Simulation summary

When Zr2GeSn (P3m1) is calculated with DFT (PBE), the N(E) within ~0.2 eV of EF is 0.746 states/eV per atom.

When TaNb3C2N2 (I4/mmm) (-1.5% biaxial strain in the (001) plane) is calculated with DFT (r2SCAN), the N(E) within ~0.2 eV of EF is 0.381 states/eV per atom and the ⟨σ∥⟩ (tension positive) is -12.93 GPa.

We ran DFT (LDA) on WN (P6_3mc) (+4.5% biaxial strain in the (0001) plane, other dimensions held) and found that its N(E) within ~0.2 eV of EF is 0.766 states/eV per atom and its mean carrier speed at the Fermi energy is 3.473 10⁵ m/s.

We ran rev-vdW-DF2 on WReS2Te2 (P-6m2) and found that its N(E) within ~0.2 eV of EF is 0.435 states/eV per atom.

We ran DFT (PBE) on fluorite-type PtGa2 (Fm-3m) and found that its N(E) within ~0.2 eV of EF is 0.425 states/eV per atom, its mean carrier speed at the Fermi energy is 9.737 10⁵ m/s, its arithmetic mean of the Voigt and Reuss shear moduli is 21.68 GPa, its polycrystalline Young's modulus (Hill) is 61.01 GPa, its elastic constant C11 is 130.2 GPa and its elastic constant C12 is 99.42 GPa.

When a sheet of MoReS4 is calculated with DFT (PBEsol), the N(E) within ~0.2 eV of EF is 0.548 states/eV per atom.

We ran DFT (LDA) on Au3Bi3In2Sn (P3m1) and found that its N(E) within ~0.2 eV of EF is 0.375 states/eV per atom.

We ran DFT (PBE) on MnCuInAl (P4mm) and found that its N(E) within ~0.2 eV of EF is 0.429 states/eV per atom, its mean carrier speed at the Fermi energy is 4.300 10⁵ m/s, its spin polarization P close to the Fermi level is -5.65 % and its largest local spin magnetic moment μ_spin is 2.733 μ_B.